Calculated properties

At the r2SCAN meta-GGA level, LiPbSi (space group P6_3/mmc) (in the unit cell of LiPbGe) (remark: doubtful) shows a near-Fermi-level density of states (DOS, window half-width ≈ 0.2 eV) of 0.395 states/eV per atom.
At the PBE+D3(BJ) level, ReMoS2Te2 (space group P3m1) (+1% biaxial strain in the (0001) plane) shows a near-Fermi-level density of states (DOS, window half-width ≈ 0.2 eV) of 0.452 states/eV per atom, an E_strained − E_unstrained of 1.824 meV atom⁻¹ and an average in-plane normal stress (+ tensile, − compressive) of 1.580 GPa.
According to DFT-LDA, MoReSe4 (space group P-6m2) (at 3 gigapascals) has a near-Fermi-level density of states (DOS, window half-width ≈ 0.2 eV) of 0.497 states/eV per atom.
According to PBE+SOC, TaPtAl2 (space group I4/mmm) has a near-Fermi-level density of states (DOS, window half-width ≈ 0.2 eV) of 0.608 states/eV per atom and a Fermi-surface average of vF of 3.111 10⁵ m/s.
At the DFT-LDA level, NbWS3Se (space group P3m1) (biaxially strained by -2.4% in the (0001) plane, cell otherwise fixed) shows a near-Fermi-level density of states (DOS, window half-width ≈ 0.2 eV) of 0.424 states/eV per atom.
At the GGA-PBEsol level, MoAs (space group Pnma) (on the lattice of FeAs) shows a near-Fermi-level density of states (DOS, window half-width ≈ 0.2 eV) of 0.422 states/eV per atom.
At the PW91 level, PdAuSn2 (space group P-3m1) shows a near-Fermi-level density of states (DOS, window half-width ≈ 0.2 eV) of 0.383 states/eV per atom and a Fermi-surface average of vF of 8.868 10⁵ m/s.
At the PBE+D3(BJ) level, VPtTe4 (space group P2/m) (uniaxial strain ε = -1.6% along [100]) shows a near-Fermi-level density of states (DOS, window half-width ≈ 0.2 eV) of 0.605 states/eV per atom, a spin polarization P close to the Fermi level of 47.27 %, a highest spin magnetic moment among all atomic sites of 1.551 Bohr magnetons, an E_strained − E_unstrained of 1.016 meV atom⁻¹ and an axial stress under uniaxial loading (tensile positive) of -0.704 GPa.
According to MS2, a sheet of WNI (on the lattice of WNBr) has a near-Fermi-level density of states (DOS, window half-width ≈ 0.2 eV) of 0.432 states/eV per atom.
According to GGA-PBE, WMoCo3Ru3 (space group P-6m2) (at 20 gigapascals) has a near-Fermi-level density of states (DOS, window half-width ≈ 0.2 eV) of 0.734 states/eV per atom.
At the LDA (VWN) level, NbSbBr (space group P3m1) shows a near-Fermi-level density of states (DOS, window half-width ≈ 0.2 eV) of 0.661 states/eV per atom and a Fermi-surface average of vF of 3.679 10⁵ m/s.
According to GGA-PBE, CSi3 (space group P3m1) (ε = +1% along [0001], all other strain components zero) has a near-Fermi-level density of states (DOS, window half-width ≈ 0.2 eV) of 0.222 states/eV per atom, a Fermi-surface average of vF of 5.020 10⁵ m/s, an E_strained − E_unstrained of 1.447 meV atom⁻¹ and an axial stress under uniaxial loading (tensile positive) of 3.043 GPa.
At the r²SCAN+rVV10 level, TiPt (space group Pm-3m) (on the lattice of HfPt) shows a near-Fermi-level density of states (DOS, window half-width ≈ 0.2 eV) of 1.506 states/eV per atom, a Fermi-surface average of vF of 3.525 10⁵ m/s, a spin polarization P close to the Fermi level of 45.92 % and a highest spin magnetic moment among all atomic sites of 0.681 Bohr magnetons.
At the revPBE level, V6OsGe (space group Pm-3) (uniaxial strain ε = +1.5% along [110]) shows a near-Fermi-level density of states (DOS, window half-width ≈ 0.2 eV) of 0.861 states/eV per atom.
At the LAK level, CrMnSTe (space group P3m1) shows a near-Fermi-level density of states (DOS, window half-width ≈ 0.2 eV) of 0.413 states/eV per atom, a Fermi-surface average of vF of 3.211 10⁵ m/s, a spin polarization P close to the Fermi level of -90.01 % and a highest spin magnetic moment among all atomic sites of 4.007 Bohr magnetons.
At the GGA-PBE level, TaMo2Si6 (space group C222) shows a near-Fermi-level density of states (DOS, window half-width ≈ 0.2 eV) of 0.299 states/eV per atom.
According to r2SCAN meta-GGA, In2GaP2Bi (space group P3m1) (biaxially strained by -1.5% in the (0001) plane, cell otherwise fixed) has a near-Fermi-level density of states (DOS, window half-width ≈ 0.2 eV) of 0.021 states/eV per atom.
According to optB88-vdW, B82 Ni2In (at 2.5 gigapascals) (remark: doubtful) has a near-Fermi-level density of states (DOS, window half-width ≈ 0.2 eV) of 0.637 states/eV per atom.
According to PW91, PdCd3 (space group Pm-3m) (uniaxial strain ε = -1.5% along [001]) has a near-Fermi-level density of states (DOS, window half-width ≈ 0.2 eV) of 0.315 states/eV per atom, a Fermi-surface average of vF of 11.74 10⁵ m/s, an E_strained − E_unstrained of 0.597 meV atom⁻¹ and an axial stress under uniaxial loading (tensile positive) of -0.567 GPa.
According to GGA-PBEsol, GdCu5 (space group P6/mmm) (uniaxial strain ε = +2% along [11-20]) has a near-Fermi-level density of states (DOS, window half-width ≈ 0.2 eV) of 0.610 states/eV per atom, a spin polarization P close to the Fermi level of 3.79 %, a highest spin magnetic moment among all atomic sites of 6.824 Bohr magnetons, an E_strained − E_unstrained of 1.748 meV atom⁻¹ and an axial stress under uniaxial loading (tensile positive) of 2.250 GPa.
At the PBE+D3(BJ) level, SnSSe (space group P-6m2) (on the lattice of WSSe) shows a near-Fermi-level density of states (DOS, window half-width ≈ 0.2 eV) of 0.455 states/eV per atom.
At the r2SCAN meta-GGA level, TaNb2C3 (space group P-3m1) shows a near-Fermi-level density of states (DOS, window half-width ≈ 0.2 eV) of 0.326 states/eV per atom.
At the GGA-PBEsol level, an atomically thin sheet of ScVTe10 (both in-plane lattice constants changed by +1.6%) shows a near-Fermi-level density of states (DOS, window half-width ≈ 0.2 eV) of 0.384 states/eV per atom, a spin polarization P close to the Fermi level of 35.85 % and a highest spin magnetic moment among all atomic sites of 1.086 Bohr magnetons.
At the r²SCAN+rVV10 level, P2OSe2 (space group P4/nmm) (on the lattice of As2OSe2) (remark: doubtful) shows a near-Fermi-level density of states (DOS, window half-width ≈ 0.2 eV) of 0.084 states/eV per atom.